1. In2Se (space group P63/mmc, No. 194): HSE (remark: doubtful: it includes the strain energy of another functional's geometry) energy relative to the Pnnm structure -28.58 meV/atom
2. CN (space group F-43m): PET-OMAD-S (machine-learned potential) energy relative to the Pnnm structure 1344 meV/atom